{"compound": "a-Si3N4 with 4.3 NH2/nm² and 4.3 NH/nm²", "system": "reaction [C6H4N3]* + Ru(EtCp)2 → EtCp* + [C6H4N3]Ru(EtCp) (Ru(EtCp)2 = bis(ethylcyclopentadienyl)ruthenium) at a full inhibitor layer of benzotriazole (bound by benzotriazole + NH2* → C6H4N3* + NH3; 3.4 per nm²), less one molecule per cell,, surface cell area 1.16 nm², p = 10 Pa", "method": "transition-state theory on rev-vdW-DF2//r2SCAN+rVV10", "remark": "not checked against measurements; from a constrained structure, not a true saddle; its edge-sharing tetrahedra may be unusually reactive; one patch of a glass that a learned potential made; the final products' energy is unknown; the slab has a lower form; with estimated vibrations", "log10 of the net rate per site in s⁻¹, ignoring competing reactions (150 °C)": -54.1, "log10 of the net rate per site in s⁻¹, ignoring competing reactions (250 °C)": -44.0, "log10 of the net rate per site in s⁻¹, ignoring competing reactions (350 °C)": -37.2}
{"compound": "wurtzite GaN with 8.33% Lu on the cation sublattice", "system": "fully relaxed Ga44Lu4N48 supercell, one special quasi-random structure", "method": "PBEsol", "remark": "not checked against measurements", "longitudinal sound speed along c at open circuit [km/s]": 7.14}
{"compound": "(0001)-oriented wurtzite Al0.86Sc0.14N between shorted (111)-oriented molybdenum electrodes", "system": "8-cation-plane alloy film, zigzag-chain minority-cation order, Mo (bcc) strained to match, abrupt contacts, single-domain state", "method": "PBEsol with a finer k-mesh on r2SCAN+rVV10 geometries", "remark": "the same calculation in r2SCAN+rVV10 missed its lab check; the electrode is strained by up to 5.8%; includes any change in the interface's bonding", "change in the electron barrier on polarization switching (pointing away from the electrode minus toward it) [eV]": 0.25}
{"compound": "gas-phase reaction Ta(N(CH3)2)5 → Ta(N(CH3)2)4 + N(CH3)2", "method": "optB88-vdW//PBE0-D3(BJ)", "remark": "not checked against measurements", "reaction enthalpy at 298 K [kJ/mol]": 291.3}
{"compound": "Mo(111) slab with a BH adsorbate layer", "system": "surface cell area 1.2 nm²", "method": "r2SCAN+rVV10//rev-vdW-DF2", "remark": "lies above a mixture of thinner and denser layers in rev-vdW-DF2", "mean formation energy per adsorbate (2.5 per nm², against BH3(g) and H2(g)) [eV]": -2.29}
{"compound": "monoclinic InGaZnO4", "space_group": "P2/m", "system": "hydrogen–fluorine defect pair (H_{i}–F_{i}), no cation disorder, net spin moment per supercell 2 μB in charge state +2 and 1 μB in charge state +1", "method": "DD-r2SCAN", "remark": "the same atoms are lower as another defect; such values missed their lab check", "effective phonon energy (charge +2, along the +2/+1 configuration coordinate) [meV]": 29, "relaxation energy (charge +1, from the geometry of charge +2) [eV]": 1.31, "Huang Rhys factor (charge +1, from the geometry of charge +2)": 39, "effective phonon energy (charge +1, along the +2/+1 configuration coordinate) [meV]": 30, "emission width at 0 K (electron capture at charge +2) [eV]": 0.51}
{"compound": "an isolated pair of neutral K and Hf atoms", "system": "lowest electronic state found, classical scattering by the repulsive part of the potential, by centre-of-mass energy", "method": "scalar-relativistic MP2", "remark": "not checked against measurements", "momentum-transfer cross section (at 100 eV) [Å²]": 4.31, "momentum-transfer cross section (at 300 eV) [Å²]": 2.60, "momentum-transfer cross section (at 1000 eV) [Å²]": 1.40}
{"compound": "amorphous Ga2O3", "system": "Ga atom (bonded to 4 O; 2.86 Å from the defect) at an O vacancy holding one H (charge -1; as H on metal; the missing O was bonded to 3 Ga; nearest metals Ga at 1.7 Å, Ga at 1.9 Å, Ga at 2.2 Å, Ga at 2.7 Å and Ga at 3.2 Å)", "method": "r2SCAN", "remark": "not checked against measurements; a learned potential made the glass; metals trap two of the electrons, and in HSE06 such forms are almost never as stable as charge +1; without the cell's charged background, about 0.2 eV higher per unit of positive charge; with the core hole its sign may differ", "initial-state Ga 1s binding-energy shift (relative to its element's mean in the defect-free film) [eV]": 0.28, "initial-state Ga 1s binding-energy shift (relative to the same atom without the defect) [eV]": -0.17}
{"compound": "one Y atom on free-standing monolayer GaS with one S vacancy in the upper face", "method": "HSE06+rVV10 on r2SCAN+rVV10 geometries", "remark": "not checked against measurements; a trap on the path costs more to leave; from below, a trap on the path costs more to leave; the highest hop lies on one face, not in the crossing; leaving the opening costs more", "barrier to pass through the sheet from where it lands (from above) [eV]": 1.34, "barrier to pass through the sheet from where it lands (from below) [eV]": 0.42}
{"compound": "monoclinic HfO2", "space_group": "P2_1/c", "system": "carbon in an interstitial position (C_{i}), total magnetization (μB): 1 for q = -3, 0 for q = -4, metastable minimum for q = -3", "method": "r2SCAN", "remark": "one charge is never the lowest (negative U); the same atoms are lower as another defect; the host also self-traps holes; such energies were too low in their lab check", "vertical emission energy if radiative (hole capture at charge -4) [eV]": 2.01, "vertical photoionization energy (hole release from charge -3) [eV]": 4.42}
{"compound": "amorphous oxide with a metal composition of In:Ga:Zn = 5:1:3", "system": "Ga atom (neighbours O at 1.82, 1.83 and 1.86 Å; nearest metal Zn at 2.84 Å; 1.65 Å from the defect) with the most spin in its sphere at an O vacancy (charge +1; the missing O was bonded to 1 In, 1 Ga and 1 Zn; nearest metals Ga at 1.6 Å, Zn at 1.7 Å, In at 2.3 Å, Zn at 3.4 Å and In at 3.5 Å)", "method": "HSE06 on r2SCAN geometries", "remark": "not checked against measurements; a learned potential made the glass; it may ionize in a larger cell; this method's Ga and In couplings were 30 to 70% too small in two measured radicals; the isotropic part lacks core polarization; this form is never the stable one in HSE06", "isotropic ⁶⁹Ga hyperfine coupling [MHz]": 1205, "principal ⁶⁹Ga hyperfine value (smallest in size) [MHz]": 1140, "principal ⁶⁹Ga hyperfine value (middle in size) [MHz]": 1142, "principal ⁶⁹Ga hyperfine value (largest in size) [MHz]": 1334}
{"compound": "clean C54-TiSi2(001)", "system": "reaction Hf(NMe2)4 → C8H23HfN4* + H* (by C-H scission; Hf(NMe2)4 = tetrakis(dimethylamido)hafnium) at a full inhibitor layer of butanal (bound by butanal → C4H7O* + H*; 3.8 per nm²), less one molecule per cell,, surface cell area 1.57 nm², p = 10 Pa", "method": "transition-state theory on rev-vdW-DF2//r2SCAN+rVV10", "remark": "not checked against measurements; the inhibitors move aside, over an unknown barrier; the slab has a lower form; with estimated vibrations", "Arrhenius activation energy of the reaction from the adsorbed state (250 °C) [eV]": 1.28, "log10 of the rate constant of the reaction from the adsorbed state in s⁻¹ (250 °C)": -4.3, "log10 of the reaction probability per collision (250 °C)": -14.7}
{"compound": "a-SiO2 (1.4 free OH nm⁻²)", "system": "etch step (*O)3SiF + HF(g) + HF(g) → (*O)2SiF2 + *OH + HF(g) (HF breaking the Si-O back bond, with a second HF as the proton's relay), 1.45 nm² slab cell, reaction at the Si with starting bonds of 1.58 Å to F and 1.63, 1.63 and 1.65 Å to O, of which the 1.65 Å one is cleaved", "method": "r2SCAN+rVV10", "remark": "one patch of a glass that a learned potential made; one site of one small amorphous model; other bonds change too; the surface is metastable, as it has a lower form", "length of the new Si-F bond in the product [Å]": 1.58, "length of the new O-H bond in the product [Å]": 0.96}
{"compound": "orthorhombic Ru2Si", "space_group": "Pnma", "system": "Si randomly substituted for Ru, Ru-site fraction 9%, overall site fraction 6.2/100", "method": "r2SCAN on PBEsol geometries", "density of states at the Fermi level [states/(eV atom)]": 0.60}
{"compound": "polar o-ZrO2 with 6.25% of the cations replaced by Te", "system": "zero external stress, single Zr30Te2O64 SQS cell, lowest-lying free (unconstrained) switching path found, 32-f.u. cell", "method": "HSE06 on r2SCAN+rVV10 geometries", "remark": "not checked against measurements", "switching barrier [meV per formula unit]": 57.8}
{"compound": "rutile TiO2 with 2 Bi_Ti and 1 V_O per 12-f.u. cell", "system": "most stable configuration found, fully relaxed, Pm symmetry, ideal rutile axes, a ≤ b", "method": "PBEsol on r2SCAN+rVV10 geometries", "remark": "this method missed its lab check; the rutile cell is partly reconstructed; the rutile cell can't hold a distortion that may lower it; its symmetry isn't settled", "optical permittivity along a": 6.51, "optical permittivity along b": 6.51, "optical permittivity along c": 7.18}
{"compound": "Pd2Si", "space_group": "P-62m", "system": "free-standing 0.58 nm diameter [2-1-10] nanowire, 12 atoms per repeat, as Pd8Si4", "method": "RPBE on rescaled r2SCAN geometries", "remark": "not checked against measurements; partly reconstructed from the ideal cut", "excess energy over the bulk crystal (0 K) [eV/atom]": 0.802, "excess energy per nominal surface area (0 K) [J/m²]": 1.28}
{"compound": "otherwise H-covered Si(001)-2×1, with its top three layers of Ge", "system": "reaction Cl* + H* → HCl(g) (recombinative desorption) with one atom from each of two neighbouring top atoms that aren't dimerised (GeH-Cl and GeH-H), 2.36 nm² surface cell", "method": "r2SCAN+rVV10", "Cl-H distance at the transition state (a bond that the reaction forms) [Å]": 1.48, "Ge-H distance at the transition state (a bond that the reaction breaks) [Å]": 1.91, "Ge-Cl distance at the transition state (a bond that the reaction breaks) [Å]": 2.83, "lower bound on the transition state's imaginary frequency [cm-1]": 517}
{"compound": "gas-phase dissociative attachment (e + Rh(NH2)2 → NH2 + Rh(NH2)⁻)", "method": "r2SCAN-D4//ωB97X-D3(BJ)", "remark": "not checked against measurements", "thermochemical threshold energy at 0 K [eV]": 2.04}
{"compound": "N-terminated (10-11) surface of ε-phase TaN with a layer of adsorbed Cl atoms", "system": "surface cell area 1.12 nm²", "method": "optB88-vdW//rev-vdW-DF2", "remark": "not checked against measurements", "mean formation energy per adsorbate (0.9 per nm², against Cl2(g)) [eV]": -3.41, "mean formation energy per adsorbate (3.6 per nm², against Cl2(g)) [eV]": -3.41, "mean formation energy per adsorbate (5.4 per nm², against Cl2(g)) [eV]": -3.06, "mean formation energy per adsorbate (7.1 per nm², against Cl2(g)) [eV]": -2.85, "mean formation energy per adsorbate (8.0 per nm², against Cl2(g)) [eV]": -2.66, "mean formation energy per adsorbate (8.9 per nm², against Cl2(g)) [eV]": -2.51}
{"compound": "tetragonal rutile SnO2", "system": "silver dopant on a tin site (Ag_{Sn})", "method": "DD-RSH-CAM", "emission width at 300 K (electron capture at charge 0) [eV]": 0.69}
{"compound": "RhAl", "space_group": "Pm-3m", "system": "free-standing 0.42 nm thick (110) film, 2 atomic layers, 300 K, current along [1-10]", "method": "PBEsol + non-self-consistent spin-orbit coupling on rescaled r2SCAN geometries", "remark": "not checked against measurements", "ballistic conductance per width [G₀/nm]": 5.21, "ballistic conductance per cross-sectional area [×10¹⁵ S/m²]": 0.960, "ratio to the bulk's ballistic conductance per area": 2.28, "ratio to the bulk's conductivity (at the same constant relaxation time)": 1.72}
{"compound": "amorphous Al2O3 with 7.2 OH/nm²", "system": "Mo(CO)6 adsorbed on a full inhibitor layer of butylamine (bound by BuNH2 + OH* → C4H10N* + H2O; 3.6 per nm²), 1.11 nm² supercell", "method": "transition-state theory on optB88-vdW//r2SCAN+rVV10", "remark": "not checked against measurements; one patch of a glass that a learned potential made; the slab has a lower form; with estimated vibrations", "Arrhenius activation energy of molecular desorption (250 °C) [eV]": 0.54, "log10 of the rate constant of molecular desorption in s⁻¹ (150 °C)": 9.9, "log10 of the rate constant of molecular desorption in s⁻¹ (250 °C)": 11.2, "log10 of the rate constant of molecular desorption in s⁻¹ (350 °C)": 12.0}
{"compound": "V_O–N complex near the a-Al2O3/a-InGaZn4O7 interface", "system": "distance from interface 1 into the amorphous Al2O3: 1.9 Å", "method": "r2SCAN", "remark": "one site in one model; a metastable level in HSE06; includes a wider rearrangement of the stack; its depth differs with its charge; the same calculation in HSE06 missed its lab check", "transition level above valence band of amorphous InGaZn4O7 (+3/+2) [eV]": 1.20, "transition level above valence band of amorphous InGaZn4O7 (+2/+1) [eV]": 0.67}